According to PBEsol ΔSCF on r²SCAN+rVV10 geometries, an F atom (in CF; bonded to C) of reacted CF2 (split into CF (on Al and O) and F (on Al)) on bare alpha-Al2O3 (0001) (surface coverage 0.73 nm⁻²) (remark: not checked against measurements; other products may be lower) has a F 1s binding energy minus that of F bonded to C in gaseous CF2 of -2.90 eV.

At the PBEsol ΔSCF on r²SCAN+rVV10 geometries level, an F atom (in C4F5; bonded to C, and to Hf of the surface) of reacted hexafluorobutadiene (split into C4F5 (on Hf and O) and F (on Hf)) on clean (-111) face of HfO2 in the monoclinic phase (surface coverage 0.76 nm⁻²) (remark: not checked against measurements; other products may be lower) shows a ΔBE(F 1s) vs. F bonded to C at 1.35 Å in C4F6(g) of -0.80 eV.

According to PBEsol ΔSCF on r²SCAN+rVV10 geometries, an F atom (in F2Si; bonded to Si; one of 2 alike) of reacted SiF2 (inserted into a surface Si-Si bond) on silicon (100) surface in the 2×1 reconstruction with one hydrogen atom bonded to each dimer atom (surface coverage 0.85 nm⁻²) (remark: not checked against measurements; other products may be lower) has a F 1s binding energy minus that of F bonded to Si in gaseous SiF2 of -2.52 eV.

According to PBEsol ΔSCF on r²SCAN+rVV10 geometries, an F atom (in C4F6; bonded to C; F-C 1.37 Å; one of 3 alike) of reacted hexafluorobutadiene (turned into C5H3F6 (with CH3 from the slab, on Si)) on CH3-terminated α-cristobalite SiO2(101) (4.9 Si-CH3/nm²) (surface coverage 0.61 nm⁻²) (remark: not checked against measurements; other products may be lower) has a ΔBE(F 1s) vs. F bonded to C at 1.31 Å in C4F6(g) of -2.75 eV.